Within optB88-vdW, Ta2NbCN2 (Cm) (Cm site ordering, fraction of unlike pairs = 44%) is found to have a calculated VBM–CBM gap of 0.0 eV.
Within DFT-HSE06, K2TaNbO6 (P4/mmm) is found to have a calculated VBM–CBM gap of 3.0 eV. In experiments on KTa0.5Nb0.5O3 (alloy), the band gap is 3.6 eV.
Within PBE+D3(BJ), AgCu4Al5 (C2/m) (+2.4% uniaxial strain along [010]) is found to have a calculated VBM–CBM gap of 0.0 eV.
Within DFT-PBE, Hf2SeTe3 (P3m1) (lattice parameters set to Mo2SeTe3 values) is found to have a calculated VBM–CBM gap of 0.0 eV.
YScN2 (P4/mmm) (strained +3.6% in shear between [001] and [110]) was studied in DFT-PBEsol, where its calculated VBM–CBM gap equals 0.0 eV.
Within vdW-DF-cx, CdPb5S6 (Cmm2) is found to have a calculated VBM–CBM gap of 0.2 eV.
cubic perovskite CsCaBr3 (Pm-3m) was studied in HSE06@PBE, where its calculated VBM–CBM gap equals 5.7 eV.
Y2GaInN4 (R3m) was studied in LAK, where its calculated VBM–CBM gap equals 1.8 eV.